Computed values

Compound, System, Method, Remark, Result
a regular Al-O bond near the interface of amorphous Al2O3 on amorphous InGaZn4O7, "2.9 Å into the amorphous Al2O3 from interface 1, total charge 0, reaction: Al-O + H2O → Al-OH + H-O", HSE06, "one path at one site in one model; the bonds that change differ from those named; more than one step, with one saddle converged; not checked against measurements", apparent activation energy relative to the separated neutral site and gas-phase H2O 1.69 eV
a regular Ga-O bond near the interface of amorphous Al2O3 on amorphous InGa3Zn2O8, "0.9 Å into the amorphous InGa3Zn2O8 from interface 2, total charge 0, reaction: Ga-O + H2O → Ga-OH + H-O", HISS, one path at one site in one model; not checked against measurements, apparent activation energy relative to the separated neutral site and gas-phase H2O 1.11 eV; ΔE_FS vs. neutral site + H2O(g) 0.23 eV
an O vacancy near the interface of SiO2 on the polar faces of 4H-SiC, "0.9 Å into the amorphous SiO2 from interface 1, the Si face, (0001), of 4H-SiC against SiO2, total charge 0, reaction: Si-Si + H2O → Si-OH + H-Si", r²SCAN+rVV10, "one path at one site in one model; the bonds that change differ from those named; an end point may not be fully relaxed; more than one step, with one saddle converged; not checked against measurements", apparent activation energy relative to the separated neutral site and gas-phase H2O 1.35 eV
"near-interface regular Zn–O bond, a-HfO2 on a-InGaZn4O7", "0.2 Å into the amorphous HfO2 from interface 1, total charge 0, reaction: among the atoms of Zn-O + H2O, a step that breaks O-Hf and O-H and forms Ga-O, Zn-O, Zn-O, O-Hf and O-H", RPBE, one path at one site in one model; a more direct path may be much lower; not checked against measurements, apparent activation energy relative to the separated neutral site and gas-phase H2O 1.32 eV
regular Ge-Ge bond site in the near-interface region of Ge(001) with a nitrided GeO2 dielectric, "1.1 Å into the Ge from interface 2, total charge 0, reaction: among the atoms of Ge-Ge + H2O, a step that breaks Ge-Ge and O-H and forms Ge-H and Ge-H", HISS, one path at one site in one model; a more direct path may be much lower; not checked against measurements, apparent activation energy relative to the separated neutral site and gas-phase H2O 2.66 eV
"near-interface regular Hf–O bond, a-HfO2 on a-InGa3Zn2O8", "3.0 Å into the amorphous HfO2 from interface 1, total charge 0, reaction: Hf-O + H2O → Hf-OH + H-O", r2SCAN, one path at one site in one model; a route with other bond changes is lower; may include a change elsewhere in the stack; not checked against measurements, apparent activation energy relative to the separated neutral site and gas-phase H2O 1.17 eV
near-interfacial oxygen vacancy in the Si4O5N2/Si(001) system, "0.3 Å into the amorphous Si4O5N2 from interface 1, total charge 0, reaction: Si-Si + H2O → Si-OH + H-Si", HSE06, "one path at one site in one model; an end point may not be fully relaxed; more than one step, with one saddle converged; not checked against measurements", apparent activation energy relative to the separated neutral site and gas-phase H2O 1.77 eV
"unbroken, regular In-O bond in the vicinity of the a-SiO2-on-a-InGaZnO4 interface (model no. 2)", "0.2 Å into the amorphous SiO2 from interface 2, total charge 0, reaction: In-O + H2O → In-OH + H-O", HISS, one path at one site in one model; the bonds that change differ from those named; not checked against measurements, apparent activation energy relative to the separated neutral site and gas-phase H2O 0.97 eV; ΔE_FS vs. neutral site + H2O(g) 0.41 eV